gaseous Fe(CO)3(PF3), name: tricarbonyl(trifluorophosphine)iron by binary-encounter-Bethe (BEB) theory on G0W0 levels//ωB97X-D3(BJ) (remark: not checked against measurements; a ground state's spin is unsure) => peak total electron-impact ionization cross section 18.8 Å², electron energy at the peak of the ionization cross section 104 eV
gaseous In(allyl)Me2, name: (allyl)dimethylindium by binary-encounter-Bethe (BEB) theory on G0W0 levels//ωB97X-D3(BJ) (remark: this method missed its lab check) => peak total electron-impact ionization cross section 19.7 Å²
gaseous CrCp(NH2), name: amido(cyclopentadienyl)chromium by binary-encounter-Bethe (BEB) theory on G0W0 levels//ωB97X-D3(BJ) (remark: not checked against measurements) => peak total electron-impact ionization cross section 19.4 Å², electron energy at the peak of the ionization cross section 75 eV
gaseous AlH2(SiMe3), name: dihydrido(trimethylsilyl)aluminium by binary-encounter-Bethe (BEB) theory on G0W0 levels//ωB97X-D3(BJ) (remark: this method missed its lab check) => peak total electron-impact ionization cross section 17.8 Å²
gaseous Te(SiH3)Cl, name: chloro(silyl)tellurium by binary-encounter-Bethe (BEB) theory on Hartree-Fock orbitals with an ωB97M-V threshold (remark: this method missed its lab check) => peak total electron-impact ionization cross section 12.6 Å²
gaseous [ZnBr2]2, name: zinc dibromide dimer by binary-encounter-Bethe (BEB) theory on Hartree-Fock orbitals with an ωB97M-V threshold (remark: this method missed its lab check) => peak total electron-impact ionization cross section 19.4 Å²
gaseous BMe2(tBu), name: (tert-butyl)dimethylborane by binary-encounter-Bethe (BEB) theory on G0W0 levels//ωB97X-D3(BJ) (remark: this method missed its lab check) => peak total electron-impact ionization cross section 20.5 Å²
gaseous YHEt2, name: diethylhydridoyttrium by binary-encounter-Bethe (BEB) theory on G0W0 levels//ωB97X-D3(BJ) (remark: not checked against measurements) => peak total electron-impact ionization cross section 18.6 Å², electron energy at the peak of the ionization cross section 66 eV
gaseous P(NHMe)3, name: tris(methylamino)phosphine by binary-encounter-Bethe (BEB) theory on Hartree-Fock orbitals with an ωB97M-V threshold (remark: this method missed its lab check) => peak total electron-impact ionization cross section 18.7 Å²
gaseous TeO2Cl2, name: dichlorodioxotellurium by binary-encounter-Bethe (BEB) theory on Hartree-Fock orbitals with an ωB97M-V threshold (remark: this method missed its lab check) => peak total electron-impact ionization cross section 11.3 Å²
gaseous BH3(py), name: trihydrido(pyridine)boron by binary-encounter-Bethe (BEB) theory on G0W0 levels//ωB97X-D3(BJ) (remark: this method missed its lab check) => peak total electron-impact ionization cross section 16.2 Å²
gaseous GaF2, name: gallium difluoride by binary-encounter-Bethe (BEB) theory on G0W0 levels//ωB97X-D3(BJ) (remark: this method missed its lab check) => peak total electron-impact ionization cross section 5.44 Å²
gaseous In(hfac), name: (hexafluoroacetylacetonato)indium by binary-encounter-Bethe (BEB) theory on G0W0 levels//ωB97X-D3(BJ) (remark: this method missed its lab check) => peak total electron-impact ionization cross section 22.3 Å²
gaseous Hf(OEt), name: ethoxohafnium by binary-encounter-Bethe (BEB) theory on G0W0 levels//ωB97X-D3(BJ) (remark: not checked against measurements) => peak total electron-impact ionization cross section 14.5 Å², electron energy at the peak of the ionization cross section 62 eV
gaseous Ni(CO)3(NH3), name: amminetricarbonylnickel by binary-encounter-Bethe (BEB) theory on G0W0 levels//ωB97X-D3(BJ) (remark: not checked against measurements) => peak total electron-impact ionization cross section 17.0 Å², electron energy at the peak of the ionization cross section 98 eV
gaseous SnF4(PH3), name: tetrafluoro(phosphine)tin by binary-encounter-Bethe (BEB) theory on Hartree-Fock orbitals with an ωB97M-V threshold (remark: this method missed its lab check) => peak total electron-impact ionization cross section 10.1 Å²